First-principles data

tetragonal InTlHf2Sc4 (P4/mmm, No. 123), ε_biax = +0.75% in the (001) plane by DFT (r2SCAN) => out-of-plane strain ε_⊥ for the (001) orientation -1.087 %
tetragonal TaAu3Te4 (P-42m, No. 111), ε_biax = +1% in the (001) plane by DFT (r2SCAN) => out-of-plane strain ε_⊥ for the (001) orientation -0.725 %
tetragonal NiPd3Fe4 (I4/mmm, No. 139), ε_biax = -1.6% in the (001) plane by DFT (PBEsol) => out-of-plane strain ε_⊥ for the (001) orientation 1.685 %
tetragonal PdN2F14 (I4/m, No. 87), ε_biax = +1.5% in the (001) plane by HSE06+D3 => out-of-plane strain ε_⊥ for the (001) orientation -2.077 %
D023 InPd3, ε_biax = +1% in the (001) plane by DFT (r2SCAN) => out-of-plane strain ε_⊥ for the (001) orientation -1.501 %
triclinic WCrZr10 (P-1, No. 2), ε_biax = +1.6% in the (001) plane by DFT (r2SCAN) => out-of-plane strain ε_⊥ for the (001) orientation -1.660 %
monoclinic SnSbSe2 (P21/m, No. 11), ε_biax = -1.5% in the (001) plane by DFT (r2SCAN) => out-of-plane strain ε_⊥ for the (001) orientation 0.818 %
tetragonal CoGe2 (cobalt digermanide) (P42/mnm, No. 136), ε_biax = +3% in the (001) plane by DFT (r2SCAN) => out-of-plane strain ε_⊥ for the (001) orientation -3.008 %
tetragonal ordered Nb3Mo0.25W0.75 (I4/mmm, No. 139), ε_biax = +1% in the (001) plane by DFT (r2SCAN) => out-of-plane strain ε_⊥ for the (001) orientation -1.145 %
tetragonal BaSrTi2O6 (BST 50/50) (P4/mmm, No. 123), ε_biax = +1.6% in the (001) plane by DFT (r2SCAN) => out-of-plane strain ε_⊥ for the (001) orientation -1.009 %
tetragonal ZnBaSb2 (P4/nmm, No. 129), ε_biax = +0.8% in the (001) plane by DFT (r2SCAN) => out-of-plane strain ε_⊥ for the (001) orientation -0.662 %
tetragonal PdNi2Co (P4/mmm, No. 123), ε_biax = +1% in the (001) plane by DFT (PBEsol) => out-of-plane strain ε_⊥ for the (001) orientation -1.305 %
tetragonal Sr2Cs2PAs (P4mm, No. 99), ε_biax = -0.75% in the (001) plane by hybrid DFT (HSE06) => out-of-plane strain ε_⊥ for the (001) orientation 0.613 %
Ti3RuCoCu (I4/mmm), -1.5% biaxial strain in the (001) plane by DFT (r2SCAN) => out-of-plane strain ε_⊥ for the (001) orientation 1.770 %
tetragonal YGe2 (I41/amd, No. 141), ε_biax = -2% in the (001) plane by DFT (r2SCAN) => out-of-plane strain ε_⊥ for the (001) orientation 1.473 %
chalcopyrite CdSnP2 (I-42d), -3% biaxial strain in the (001) plane by hybrid DFT (HSE06) => out-of-plane strain ε_⊥ for the (001) orientation 3.300 %
GaAl4As2Sb3 (I-4m2), -1% biaxial strain in the (001) plane by hybrid DFT (HSE06) => out-of-plane strain ε_⊥ for the (001) orientation 0.918 %
PdNi2In (P4/mmm), -1% biaxial strain in the (001) plane by DFT (r2SCAN) => out-of-plane strain ε_⊥ for the (001) orientation 1.324 %
tetragonal Sn2AuPt9 (P4/mmm, No. 123), ε_biax = +2% in the (001) plane by DFT (r2SCAN) => out-of-plane strain ε_⊥ for the (001) orientation -2.928 %
tetragonal CdCuGe2As4 (I-4, No. 82), ε_biax = +2.4% in the (001) plane by DFT (r2SCAN) => out-of-plane strain ε_⊥ for the (001) orientation -3.196 %
TiW2Mn (P4/nmm), -1.2% biaxial strain in the (001) plane by DFT (r2SCAN) => out-of-plane strain ε_⊥ for the (001) orientation 1.030 %
tetragonal PuNTe (P4/nmm, No. 129), ε_biax = +1% in the (001) plane by DFT (PBEsol) => out-of-plane strain ε_⊥ for the (001) orientation -1.191 %
tetragonal Sn4ZnCu3La2 (P-4m2, No. 115), ε_biax = +1.5% in the (001) plane by DFT (r2SCAN) => out-of-plane strain ε_⊥ for the (001) orientation -1.452 %
tetragonal CoRu4V5 (P4/mmm, No. 123), ε_biax = -0.75% in the (001) plane by DFT (r2SCAN) => out-of-plane strain ε_⊥ for the (001) orientation 0.868 %
YHf2Al4 (I4/mmm), +1.6% biaxial strain in the (001) plane by DFT (r2SCAN) => out-of-plane strain ε_⊥ for the (001) orientation -1.091 %
tetragonal Ga2Ni3IrCo2 (P-4m2, No. 115), ε_biax = +0.75% in the (001) plane by DFT (r2SCAN) => out-of-plane strain ε_⊥ for the (001) orientation -1.038 %
tetragonal strontium titanium oxide, ε_biax = -3% in the (001) plane by DFT (PBEsol) => out-of-plane strain ε_⊥ for the (001) orientation 2.360 %
tetragonal Fe2CrCSn (P4/mmm, No. 123), ε_biax = +1% in the (001) plane by DFT (PBEsol) => out-of-plane strain ε_⊥ for the (001) orientation -0.430 %
tetragonal AlPd7 (I4/mmm, No. 139), ε_biax = -0.8% in the (001) plane by DFT (r2SCAN) => out-of-plane strain ε_⊥ for the (001) orientation 1.150 %
tetragonal CuNi2Ru3 (P4mm, No. 99), ε_biax = -0.75% in the (001) plane by DFT (r2SCAN) => out-of-plane strain ε_⊥ for the (001) orientation 1.048 %
tetragonal Fe2B (iron hemiboride) (I4/mcm, No. 140), ε_biax = -2.4% in the (001) plane by DFT (PBEsol) => out-of-plane strain ε_⊥ for the (001) orientation 1.725 %
tetragonal RhRuZr6 (I4/mmm, No. 139), ε_biax = -1.2% in the (001) plane by DFT (r2SCAN) => out-of-plane strain ε_⊥ for the (001) orientation 1.391 %